Computed values

1. Al4TeSeS2 (P3m1), P substituting for S (site 1 of 2), 1 in 8: SevenNet-l3i5+D3(BJ) (machine-learned potential) substitution energy 2.09 eV
2. MoSeTe (P2$_1$/m, monoclinic), 2D form, layer count 3: PBE+D3(BJ) work function 4.65 eV
3. Si3H (P-3m1), sheet, 2 layers: rev-vdW-DF2 cleavage energy 0.22 J/m2
4. Pd3Ni3Ge2Si (Pm): r²SCAN density of states within about 0.4 eV of the Fermi level 0.258 states/eV per atom
5. ZrTi$_2$N$_3$ (P-3m1, trigonal), (10-10)-oriented surface, 5.3 Å thin film: PBEsol surface energy 2.98 J/m2
6. CoPtNi2Si4 (P21/m): PBE energy of formation -0.52 eV/atom
7. NiCuAl2 (P4/mmm): PBEsol lattice constant a 2.891 Å, lattice constant c 5.875 Å, density 5.960 g/cm³, mean distance to the nearest neighbour 2.498 Å, shortest distance between two atoms 2.479 Å
8. Nb$_2$CAs MAX phase (P6$_3$/mmc, hexagonal), neutral vacant niobium site (Vac$_\text{Nb}$), 32-atom supercell, referenced to the pure elements: rSCAN (remark: doubtful: it includes the strain energy of another functional's geometry) defect formation energy 3.35 eV